DFT results

Task: estimate the HSE06+D3 result for SrH2S2 (#164).
Answer: unit cell dimension a 4.641 Å, lattice parameter c 5.955 Å, crystal density 2.298 g/cm³, mean distance to the closest neighbouring atom 1.671 Å and average interlayer spacing 5.955 Å

Q: What does r2SCAN+rVV10 give for a substitutional selenium impurity at the sulfur site (Se_{S}) (site 6 of 8) in Hf2ZrTaS8 (#8) (1 in 16)?
A: The energy of substitution is 0.49 eV.